monoclinic hafnia in #14, complex formed by a Cu interstitial and a Mg-for-Hf substitution, charge +2, spin 1/2, about C1 symmetry, nucleus: O with 2 Hf at 2.12 to 2.17 Å and 1 Mg at 2.15 Å, with the most spin / r²SCAN on HSE06 geometries / oxygen-17 quadrupole coupling constant (QCC): -12.3 MHz / integrated spin magnetization in the atom's Voronoi volume: 0.689 electrons